wurtzite gallium nitride, Ru_Ga center, charge +2, spin 1/2, about Cs symmetry, nucleus: Ga with 4 N at 1.92 to 2.02 Å, 3.24 Å from the atom with the most spin, mean of 2 alike by PBEsol on HSE06 geometries (remark: the isotropic part lacks core polarization) → Fermi contact term for ⁶⁹Ga 8.56 MHz, ⁶⁹Ga anisotropic hyperfine parameter b (A∥ = a + 2b) 2.07 MHz